Computed values

According to r2SCAN+U, BaCuO₂ in No. 123 has a volume per atom of 15.1 A^3/atom.